We ran r2SCAN+rVV10 on the 180° domain wall on (31-40) in wurtzite AlN (an IDB* with a kink every 3½ cells, whose step moves those kinks) (remark: not checked against measurements) and found that its DW energy is 285.8 mJ/m², its areal energy barrier for rigid domain-wall motion by one step is 147.5 mJ/m², its zero-barrier field for rigid domain-wall motion at 0 K is 27 MV/cm and its change in polarization across the domain wall is 269.7 μC/cm2. We ran LDA on r2SCAN+rVV10 geometries on the 180-degree domain wall lying in (100) in ferroelectric Pca21 ZrO2 (with the tetragonal pattern reversed and the polar layers shifted by half a cell) (remark: not checked against measurements) and found that its DW energy is 686.7 mJ/m² and its barrier for the whole wall to move one step, with oxygen staying in its cation tetrahedron is 170.3 mJ/m². We ran r2SCAN on the 180-degree domain wall lying in (010) in ferroelectric Pca21 Hf0.5Zr0.5O2 (with the tetragonal pattern reversed and the polar layers in register, which is locally Pbca, cations ordered in planes that alternate along c, at +2% biaxial strain across the polar axis) (remark: not checked against measurements) and found that its DW energy is 36 mJ/m², its barrier for the whole domain wall to move one step, with oxygen crossing the cation plane is 245.8 mJ/m² and its change in polarisation across the wall, with O crossing the cation plane is 145.3 μC/cm2. We ran HSE06 on r2SCAN+rVV10 geometries on the 180-degree domain wall lying in (010) in ferroelectric Pca21 Hf0.625Zr0.375O2 (tetragonal distortion of equal sign in both domains, polar layers at the same height, 1 random configuration, cell size 216 sites) (remark: not checked against measurements) and found that its DW energy is 325 mJ/m² and its mean barrier for the wall to move one step, held flat (with oxygen staying in its cation tetrahedron) is 50 mJ/m². When w-BN with a 180° domain wall on (31-40) (IDB* with kinks 3.5 u.c. apart, migration step = shift of the existing kinks, +2% biaxial strain ⊥ c) is calculated with r2SCAN+rVV10 (remark: not checked against measurements), the DW energy is 842.2 mJ/m², the areal energy barrier for rigid domain-wall motion by one step is 450.8 mJ/m², the zero-barrier field for rigid domain-wall motion at 0 K is 68 MV/cm and the change in polarization across the domain wall is 414.2 μC/cm2. When the 180° domain wall on (11-20) in wurtzite AlP (the armchair inversion boundary) is calculated with LDA on r2SCAN+rVV10 geometries (remark: not checked against measurements), the DW energy is 244.6 mJ/m² and the areal energy barrier for rigid domain-wall motion by one step is 236.8 mJ/m². We ran LDA on r2SCAN+rVV10 geometries on the 180° domain wall on (21-30) in wurtzite MgTe (an IDB* with a kink every 2½ cells, whose step moves those kinks, at -3% biaxial strain across the polar axis) (remark: not checked against measurements) and found that its DW energy is 105.7 mJ/m² and its areal energy barrier for rigid domain-wall motion by one step is 69.9 mJ/m². We ran r2SCAN+rVV10 on w-Ga0.935Sc0.065N with a 180° domain wall on (10-10) (IDB* boundary (zigzag), random-alloy model with 216 sites, one configuration only) (remark: not checked against measurements) and found that its DW energy is 309 mJ/m² and its mean E_b for domain wall motion by one step, wall kept flat is 529 mJ/m². When a 180° domain wall lying on (11-20) in R3c LiNb0.750Ta0.250O3 (the Y wall, one random arrangement of 220 sites) is calculated with r2SCAN+rVV10 (remark: not checked against measurements), the DW energy is 148 mJ/m² and the mean E_b for domain wall motion by one step, wall kept flat is 34 mJ/m². We ran PBEsol on r2SCAN+rVV10 geometries on w-Ga0.817Sc0.183N with a 180° domain wall on (11-20) (armchair domain wall, single random-alloy snapshot (240 sites)) (remark: not checked against measurements) and found that its DW energy is 290 mJ/m² and its mean E_b for domain wall motion by one step, wall kept flat is 238 mJ/m². When w-Al0.833Gd0.167N with a 180° domain wall on (10-10) (IDB* boundary (zigzag), random-alloy model with 216 sites, one configuration only) is calculated with HSE06 on r2SCAN+rVV10 geometries (remark: not checked against measurements), the DW energy is 181 mJ/m² and the mean E_b for domain wall motion by one step, wall kept flat is 505 mJ/m². We ran r2SCAN+rVV10 on the 180° domain wall on (31-40) in wurtzite GaN (an IDB* with a kink every 3½ cells, whose step moves those kinks, at +4% biaxial strain across the polar axis) (remark: not checked against measurements) and found that its DW energy is 296.7 mJ/m², its areal energy barrier for rigid domain-wall motion by one step is 115.4 mJ/m², its zero-barrier field for rigid domain-wall motion at 0 K is 21 MV/cm and its change in polarization across the domain wall is 240.5 μC/cm2. We ran PBEsol on a 90° ferroelectric domain wall lying in the (011) plane of Pca2_1 Hf0.75Zr0.25O2 in the head-to-tail configuration (a twin that exchanges b and c, by the operation (a,c,-b), cations ordered with one Zr in each 12-atom cell) (remark: not checked against measurements) and found that its DW energy is 555.3 mJ/m², its barrier for the whole wall to move one step, with oxygen staying in its cation tetrahedron is 128.9 mJ/m² and its difference in polarization between the two sides of the wall, O staying in its cation tetrahedron is 77.1 μC/cm2. When the 180-degree domain wall lying in (100) in ferroelectric Pca21 HfO2 (with the tetragonal pattern reversed and the polar layers in register, at -1% biaxial strain across the polar axis) is calculated with r2SCAN+rVV10 (remark: not checked against measurements), the DW energy is 226.3 mJ/m², the barrier for the whole domain wall to move one step, with oxygen crossing the cation plane is 37.8 mJ/m², the field that removes the barrier for the whole wall to move at 0 K (with oxygen crossing the cation plane) is 4.1 MV/cm, the change in polarisation across the wall, with O crossing the cation plane is 134.8 μC/cm2 and the expansion perpendicular to the domain wall is -5 pm. When w-Ga0.750In0.250N with a 180° domain wall on (10-10) (IDB* boundary (zigzag), random-alloy model with 216 sites, one configuration only) is calculated with LDA on r2SCAN+rVV10 geometries (remark: not checked against measurements), the DW energy is 294 mJ/m² and the mean E_b for domain wall motion by one step, wall kept flat is 529 mJ/m². When w-Al0.917Sc0.083N with a 180° domain wall on (21-30) (IDB*-type boundary kinked every 2½ cells, advancing by displacement of its kinks, a single 216-site random arrangement) is calculated with HSE06 on r2SCAN+rVV10 geometries (remark: not checked against measurements), the DW energy is 247 mJ/m². We ran r2SCAN+rVV10 on w-CuBr with a 180° domain wall on (31-40) (IDB* with kinks 3.5 u.c. apart, migration step = shift of the existing kinks, -3% biaxial strain ⊥ c) (remark: not checked against measurements; the cell's two walls may interact) and found that its DW energy is -67.6 mJ/m². We ran r2SCAN on w-ZnO with a 180° domain wall on (11-20) (armchair inversion domain wall, biaxial strain of -3% normal to the polar axis) (remark: not checked against measurements) and found that its DW energy is 234.4 mJ/m², its areal energy barrier for rigid domain-wall motion by one step is 194.4 mJ/m² and its change in polarization across the domain wall is 196.0 μC/cm2. When w-InN with a 180° domain wall on (11-20) (armchair inversion domain wall, biaxial strain of +4% normal to the polar axis) is calculated with r2SCAN+rVV10 (remark: not checked against measurements; one structure has almost no gap), the DW energy is 197.6 mJ/m² and the areal energy barrier for rigid domain-wall motion by one step is 120.0 mJ/m². When w-Al0.583Mg0.278Ta0.139N with a 180° domain wall on (10-10) (IDB* boundary (zigzag), random-alloy model with 216 sites, one configuration only) is calculated with r2SCAN+rVV10 (remark: not checked against measurements; the walls aren't all flat), the DW energy is 183 mJ/m² and the mean E_b for domain wall motion by one step, wall kept flat is 270 mJ/m². We ran r2SCAN on the 180° domain wall on the (110) plane in tetragonal PbTiO3 (+2% biaxial strain, ⊥ P_s) (remark: not checked against measurements; the wall didn't survive in r2SCAN+rVV10) and found that its DW energy is 199.6 mJ/m² and its areal energy barrier for rigid domain-wall motion by one step is 128.4 mJ/m². We ran HSE06 on r2SCAN+rVV10 geometries on w-Zn0.917Mg0.083O with a 180° domain wall on (11-20) (armchair domain wall, single random-alloy snapshot (240 sites)) (remark: not checked against measurements) and found that its DW energy is 163 mJ/m² and its mean E_b for domain wall motion by one step, wall kept flat is 128 mJ/m². When the 180° domain wall on (10-10) in wurtzite Zn0.500Mg0.500O (the zigzag inversion boundary IDB*, one random arrangement of 216 sites) is calculated with PBEsol on r2SCAN+rVV10 geometries (remark: not checked against measurements), the DW energy is 148 mJ/m² and the mean E_b for domain wall motion by one step, wall kept flat is 195 mJ/m². We ran LDA on r2SCAN+rVV10 geometries on w-Al0.667Mg0.167Hf0.167N with a 180° domain wall on (10-10) (IDB* boundary (zigzag), random-alloy model with 216 sites, one configuration only) (remark: not checked against measurements) and found that its DW energy is 178 mJ/m² and its mean E_b for domain wall motion by one step, wall kept flat is 298 mJ/m².